Simulation summary

[HSE06] CsKMnF2Cl4 (I-4m2, no. 119) (remark: doubtful: the cell and its end members may not have kept one structure): excess enthalpy over a mechanical mixture of I4/mmm Cs2MnF2Cl4 and I4/mmm K2MnF2Cl4 = 11.02 meV per atom